bare θ-TaN(0001), ending in Ta, recoil ejection of N from the surface, kick along the outward normal to the N atom, which has 6 N-Ta bonds to the surface and lies 1.47 Å below the highest atom, 0.89 nm² cell at 0 K / r²SCAN molecular dynamics (remark: not checked against measurements; r2SCAN probably overstates the slab's magnetism; it probably has to squeeze past another atom; from the kinematics of one elastic head-on hit from behind, so not a sputtering threshold) / minimum He projectile energy E_min for the threshold recoil: 15.7 eV / minimum Ne projectile energy E_min for the threshold recoil: 11.2 eV / minimum Ar projectile energy E_min for the threshold recoil: 14.1 eV / minimum Kr projectile energy E_min for the threshold recoil: 22.1 eV / minimum Xe projectile energy E_min for the threshold recoil: 31.1 eV / threshold electron energy for knock-on ejection: 65.1 keV
(110) surface of NiAl, initially bare, with 4.3 chlorine atoms added per square nanometer, recoil ejection of Cl from the surface, kick along the outward normal to the Cl atom, which has 1 Cl-Ni and 1 Cl-Al bonds to the surface and is outermost, 0.92 nm² cell at 0 K / r²SCAN molecular dynamics (remark: not checked against measurements; the fragment may still share charge with the slab where its flight was stopped; from the kinematics of one elastic head-on hit from behind, so not a sputtering threshold) / minimum He projectile energy E_min for the threshold recoil: 10.5 eV / minimum Ne projectile energy E_min for the threshold recoil: 4.16 eV / minimum Ar projectile energy E_min for the threshold recoil: 3.86 eV / minimum Kr projectile energy E_min for the threshold recoil: 4.60 eV / minimum Xe projectile energy E_min for the threshold recoil: 5.74 eV / threshold electron energy for knock-on ejection: 58.8 keV
bare β-Si3N4(10-10), recoil ejection of Si from the surface, kick along the outward normal to the Si atom, which has 3 Si-N bonds to the surface and lies 0.08 Å below the highest atom, 1.32 nm² cell at 0 K / r²SCAN molecular dynamics (remark: not checked against measurements; from the kinematics of one elastic head-on hit from behind, so not a sputtering threshold) / minimum He projectile energy E_min for the threshold recoil: 32.1 eV / minimum Ne projectile energy E_min for the threshold recoil: 14.4 eV / minimum Ar projectile energy E_min for the threshold recoil: 14.5 eV / minimum Kr projectile energy E_min for the threshold recoil: 18.6 eV / minimum Xe projectile energy E_min for the threshold recoil: 24.2 eV / threshold electron energy for knock-on ejection: 156 keV
bare tetragonal SrTiO3(001), SrO-ended, recoil ejection of Sr from the surface, T = 0 K, cell area A = 1.21 nm², outward recoil ⊥ surface, Sr bound to 8 substrate O atoms, height −0.19 Å relative to the topmost atom / r²SCAN molecular dynamics (remark: not checked against measurements; from the kinematics of one elastic head-on hit from behind, so not a sputtering threshold) / minimum He projectile energy E_min for the threshold recoil: 68.5 eV / minimum Ne projectile energy E_min for the threshold recoil: 18.8 eV / minimum Ar projectile energy E_min for the threshold recoil: 13.3 eV / minimum Kr projectile energy E_min for the threshold recoil: 11.4 eV / minimum Xe projectile energy E_min for the threshold recoil: 11.9 eV / threshold electron energy for knock-on ejection: 342 keV